Task: estimate the HSE06+rVV10 on r2SCAN+rVV10 geometries result for Mn single atom on pristine 1H-phase MoTe2 monolayer, free-standing (remark: the same calculation in r2SCAN+rVV10 missed its lab check).
Answer: maximum binding energy over all sites, relative to the free atom (positive = bound) 1.84 eV and saddle-point energy for permeation relative to the free atom 0.42 eV

Task: estimate the scalar-relativistic r2SCAN result for an isolated pair of neutral Ne and Bi atoms (lowest electronic state found, positive if the Bi end is positive).
Answer: dipole moment μ at an interatomic distance of 0.25 Å -5.23 D, dipole moment μ at an interatomic distance of 0.3 Å -2.57 D, dipole moment μ at an interatomic distance of 0.35 Å -1.98 D, dipole moment μ at an interatomic distance of 0.4 Å -1.82 D, dipole moment μ at an interatomic distance of 0.45 Å -0.63 D and dipole moment μ at an interatomic distance of 0.5 Å 0.71 D

Q: What does r2SCAN meta-GGA give for the Ru interstitial (Ru_i) in corundum (Al2O3) (charge-state-specific ground-state geometry) (remark: not checked against measurements)?
A: The (3+/2+) triple donor level above the valence band is 1.13 eV, the pressure coefficient of ε(+3/+2) − E_V is -22 meV/GPa and the ∂(E_CBM − ε(+3/+2))/∂P is 72 meV/GPa.

Task: estimate the rev-vdW-DF2 result for dissociation of adsorbed SiFI3 into adsorbed SiFI2 and an adsorbed I atom on Si-terminated IrSi(011) (axes b < a < c) (remark: not checked against measurements).
Answer: reaction energy at infinite separation of the adsorbed species -1.90 eV

Q: What does r2SCAN+rVV10 give for an unsupported (001) nanosheet comprising 6 cationic layers of orthorhombic Pca21-ZrO2 (clean slab at -3% equibiaxial strain, polar axis along [001], surfaces named for the initial (as-cut) polarization direction) (remark: not checked against measurements)?
A: The xx component of the bulk stress tensor at equal strain (x along the 4.91 Å in-plane cell vector, positive for tension) is -14.49 GPa, the σ_yy of the identically strained bulk (in-plane y ⊥ 4.91 Å lattice vector, tensile > 0) is -15.93 GPa and the magnitude of the in-plane shear component of the bulk stress tensor at the same strain (x along the 4.91 Å cell vector) is 0.03 GPa.

Q: What does rev-vdW-DF2 give for CH3CH adsorbed on Al-terminated θ-CuAl2(001) (remark: this method missed its lab check)?
A: The formation energy (reference species: CH4(g), H2(g)) is 1.03 eV.

Q: What does r2SCAN+rVV10//rev-vdW-DF2 give for the dissociation of adsorbed BHCl2 into adsorbed BCl2 and H on Mo(110) (remark: not checked against measurements)?
A: The reaction energy at infinite separation of the adsorbed species is 0.04 eV.

Q: What does HSE06 (partly with r2SCAN force constants) + T-matrix and Boltzmann transport give for Sn on Al's site in wurtzite AlN in P63mc (charge +1, no free-carrier scattering, 1e20 defects/cm³) (remark: the same calculation in r2SCAN missed its lab check on dopants that give free carriers; the defect's scattering is probably a little low)?
A: The in-plane (⊥ c) lattice thermal conductivity at 300 K is 136 W/(m K) and the lattice contribution to the thermal conductivity in the c direction at 300 K is 137 W/(m K).

Q: What does ωB97M-V//ωB97X-D3(BJ) give for the reaction BBr2I(g) + e⁻ → BBrI⁺(g) + Br(g) + 2e⁻ (remark: not checked against measurements)?
A: The thermochemical onset at 0 K is 11.07 eV.

Task: estimate the PBEsol on rescaled r2SCAN geometries result for a free-standing 1.75 nm thick (100) film of W in Im-3m (11 atomic layers) (remark: not checked against measurements).
Answer: E − E_bulk per atom at 0 K 0.492 eV per atom and excess energy normalized by the nominal surface area at 0 K 4.35 J m-2

Q: What does transition-state theory on ωB97M-V//PBE0-D3(BJ) give for the gas-phase reaction AsH2(NiPr2) → AsH + HNiPr2 (remark: not checked against measurements; the products need a change of spin)?
A: The decadic logarithm of k∞ in s⁻¹ at a temperature of 200 °C is -6.2, the decadic logarithm of k∞ in s⁻¹ at a temperature of 300 °C is -2.8 and the decadic logarithm of k∞ in s⁻¹ at a temperature of 400 °C is -0.4.

Task: estimate the r2SCAN meta-GGA result for ZrO2:Ca (3.12 cat%) in the monoclinic P21/c phase with compensating V_O on 1.56% of sites (on a (111) polar-phase template at +2% epitaxial strain, in its own energetically favored orientation, one Zr31CaO63 quasirandom configuration) (remark: not checked against measurements).
Answer: short lattice constant of the pseudocubic cell 4.996 Å, intermediate pseudocubic lattice constant 5.163 Å and longest cell edge in the pseudocubic setting 5.357 Å

Q: What does scalar-relativistic ωB97M-V give for an isolated neutral He–Ti atom pair (collision treated classically, repulsive wall only, lowest state found, as a function of relative translational energy) (remark: not checked against measurements)?
A: The momentum-transfer cross section at 100 eV is 1.24 Å², the momentum-transfer cross section at 300 eV is 0.575 Å², the momentum-transfer cross section at 1000 eV is 0.215 Å² and the momentum-transfer cross section at 3000 eV is 0.0674 Å².

Task: estimate the PBEsol ΔSCF on r2SCAN+rVV10 geometries result for a surface Co atom (bonded to 7 Si, and to Si of the adsorbate; 0.4 Å below the adsorbate-free surface's top heavy atom) beside reacted Si2Cl6 (split into Cl5Si2 (on Co) and Cl (on Co and Si)) on adsorbate-free (111) surface of CoSi2 with Si/Co/Si as its top three atomic layers (adsorption density 0.91 nm⁻²) (remark: its lab check passed, but had no case like this; its calibration, in a metal, may not carry over; other products may be lower).
Answer: Co 2p3/2 XPS peak position on a Fermi-referenced binding-energy scale calibrated with one measured line 778.71 eV

Q: What does r2SCAN on rescaled PBEsol geometries give for cleavage through a sheet of Zn on Co sites in the (0001) plane of Co in P63/mmc (4.78 Zn per nm² or 1 per 4 primitive cells of the plane, neutral cell, cut between atomic planes 1.98 Å apart) (remark: not checked against measurements)?
A: The relaxed work of separation W_sep (both surfaces combined) is 3.83 J m-2.

Task: estimate the rev-vdW-DF2 result for TiBr3 adsorbed on the Si-terminated TiSi(210) surface (b < c < a).
Answer: minimum bond length from adsorbed-species titanium to surface silicon 2.51 Å, shortest bond from adsorbate Ti to surface Ti 3.15 Å, minimum bond length from adsorbed-species bromine to surface titanium 2.63 Å and longest Ti–Br bond in the adsorbed species 2.50 Å

Q: What does rev-vdW-DF2//r2SCAN+rVV10 give for the clean (10-10) surface of GaN following HCl adsorption to a coverage of 2.0 molecules/nm² (surface unit cell of 0.99 nm²)?
A: The ΔE_vac vs. the unmodified surface (referenced to the potential deep in the slab) is 0.74 eV.

Task: estimate the r2SCAN with semicore states result for a Zn atom (bonded to 5 O at 2.03 to 2.35 Å) in amorphous InGaZnO4 (defect-free, quenched sample 5) (remark: such values missed their lab check; a learned potential made the glass).
Answer: ⁶⁷Zn C_Q -8.9 MHz

Q: What does r2SCAN on HSE06 geometries give for Y incorporated on the Si sublattice (Y_Si) in low quartz (SiO2) (charge +1, spin 1, about C1 symmetry, nucleus: O with 1 Si at 1.59 Å and 1 Y at 2.06 Å, 2.59 Å from the atom with the most spin) (remark: a lower, rearranged state exists; in a test radical the isotropic part was over 25% off the all-electron value)?
A: The isotropic ¹⁷O hyperfine constant A_iso is -23.0 MHz and the ¹⁷O anisotropic HFCC A_aniso (A∥ = A_iso + 2A_aniso) is -5.81 MHz.

Task: estimate the transition-state theory on rev-vdW-DF2//r2SCAN+rVV10 (no better than guessing on published processes) result for the initial uptake of tricarbonyl(trimethylenemethane)ruthenium after the inhibitor ethanol (100 Pa; a full layer wherever it stays) on bare TiN(100) versus amorphous SiO2 with 4.1 OH per nm² (precursor at 10 Pa) (remark: this method missed its lab check on sticking probabilities; first steps on ideal surfaces, not a film's selectivity; one patch of a glass that a learned potential made; the limits are for a further step that takes 1 s or no time; the reference surface relaxed to a lower form; the slab has a lower form; this approach missed its lab check on selectivity; uptake on TiN(100) may be too low).
Answer: lower-bound estimate of the decadic logarithm of the uptake-rate ratio of TiN(100) to SiO2 at 250 °C -20.0, lower-bound estimate of the decadic logarithm of the uptake-rate ratio of TiN(100) to SiO2 at 350 °C -18.6, log10 of the TiN(100)/SiO2 uptake rate ratio, upper limit, at 250 °C -17.7 and log10 of the TiN(100)/SiO2 uptake rate ratio, upper limit, at 350 °C -12.4

Q: What does RPBE//rev-vdW-DF2 give for the reaction Ru(CH2CHCHCH2)(CO)2* → Ru(CH2CHCHCH2)(CO)* + CO* on Ru(0001) (remark: this method puts whole depositions too far uphill)?
A: The reaction energy at infinite separation of the adsorbed species is -0.29 eV.

Task: estimate the TASK on r2SCAN geometries result for Te-doped 4H-SiC (P6₃mc, 1.3×10²¹ cm⁻³, 2.78% of C sites substituted) (periodic array of neutral dopants, site beside 4 Si (hexagonal), at the undoped r2SCAN lattice, site symmetry m, no spin-orbit coupling) (remark: not checked against measurements; another form is close in energy, and other methods may prefer it).
Answer: zone-folding-corrected conduction-band group velocity relative to the undoped band's, at the Fermi level that one electron per dopant would give 0.82, conduction-band unfolding weight at the nominal Fermi energy for one electron per impurity 60 %, tellurium admixture in the conduction band at the level reached if each dopant gave one electron 4.9 % and fraction of the conduction band on the replaced host atom prior to doping, at the filling level for one electron per dopant 0.7 %

Q: What does HISS + one-dimensional multiphonon theory with HSE06 coupling give for P incorporated on the N sublattice (P_N) in beta-Si3N4 in P6_3/m (N site with 3 Si ligands, mean bond length 1.73 Å, net spin moment 0 μB when the charge is +2 and 1 μB when it is +1) (remark: one charge is never the lowest (negative U); other routes probably dominate; depends on where the coupling is taken; such values missed their lab check badly, and real capture can be far faster)?
A: The direct nonradiative multiphonon electron capture cross section at T = 300 K, initial charge state +2 is 1.2e-21 cm².

Q: What does r2SCAN-D4//ωB97X-D3(BJ) give for the gas-phase dissociative ionization e⁻ + IrCp(NH3) → IrCp⁺ + NH3 + 2 e⁻ (remark: not checked against measurements)?
A: The thermochemical onset at 0 K is 8.20 eV.